Computed values

## ordered In₀.₅Al₀.₅Sb (space group R3m), germanium on the aluminum site, 1-in-7 replacement
r2SCAN meta-GGA results
energy of substitution: 1.38 eV

## Cu₄Sr₂GeP₃ (space group P-4m2), arsenic on the phosphorus site (4-fold site), 1-in-12 replacement
r2SCAN meta-GGA results
energy of substitution: -0.06 eV

## Ni₂PdPtSi₂ (space group P4mm), cobalt on the nickel site, 1-in-8 replacement
GGA-PBEsol results
energy of substitution: 0.10 eV

## Sn₄CoSc (space group Fmmm), iron on the cobalt site, 1-in-4 replacement
optB88-vdW results
remark: doubtful: it includes the strain energy of another functional's geometry
energy of substitution: 0.22 eV